DFT results

RbKLaTaO5 (space group P4/nmm)
functional: r2SCAN
theoretical band gap Eg: 3.62 eV